Simulation summary

At the ωB97M-V//r2SCAN+rVV10 with a CCSD(T) cluster correction level, the reaction SnH3* → SnH* + H2(g) (elimination from an adsorbed fragment; the group's H leaves with one of its own H atoms) at the two atoms of one dimer (Si-SnH3 and Si-H) on otherwise H-saturated Si(001)(2×1) (surface supercell of 2.36 nm²) (remark: not checked against measurements; the surface rearranged as it relaxed) shows a reaction energy (to the separated products) of 0.63 eV, a reaction energy (to the adsorbed products, before desorption) of 0.54 eV and a desorption energy of the gaseous product of 0.08 eV.

According to rev-vdW-DF2, RuO2* → RuO* + O* on Ru(0001) (remark: this method puts whole depositions too far uphill) has a reaction energy (each species adsorbed separately) of -0.41 eV.